Within rev-vdW-DF2, a sheet of SnBiSbTe$_4$ in No. 160 (1-layer) is found to have a cleavage energy of 0.36 J/m^2.